{"compound": "NbMoN2", "space_group": "P63/mmc", "system": "at the lattice parameters of WMoN2", "method": "PBEsol", "density of states within about 0.2 eV of the Fermi level [states/eV per atom]": 0.309}